First-principles data

wurtzite GaN (P63mc), Ir on Ga's site, charge -1, spin 3/2, about C3v symmetry, nucleus: Ga with 4 N at 1.90 to 1.97 Å, 3.15 Å from the atom with the most spin, mean of 3 alike | r2SCAN on HSE06 geometries | quadrupole coupling eQVzz/h of ⁶⁹Ga -12.2 MHz | net spin on the atom (in its Voronoi cell) 0.010 electrons
β-Ga2O3 (C2/m), Ti on Ga's site next to a vacancy of Ga, charge +1, spin 1/2, on the Ga site with 4 O at a mean 1.84 Å and the Ga site with 4 O at a mean 1.84 Å, about C2 symmetry, nucleus: Ga with 6 O at 1.91 to 2.09 Å, 4.48 Å from the atom with the most spin, mean of 2 alike | r2SCAN on HSE06 geometries (remark: the ground state is unsure; may be spin-contaminated) | quadrupole coupling eQVzz/h of ⁶⁹Ga -13.2 MHz | net spin on the atom (in its Voronoi cell) 0.004 electrons